formula, symmetry, theory, remark, enthalpy of mixing ΔH_mix from the Pmn21 end members GaAl3N4 and GaIn3N4 [meV/atom]
monoclinic GaAlIn2N4, "Pc, no. 7", optB86b-vdW, doubtful: it includes the strain energy of another functional's geometry, 3.579
triclinic Ga2AlIn5N8, "P1, no. 1", PBEsol, -, 13.05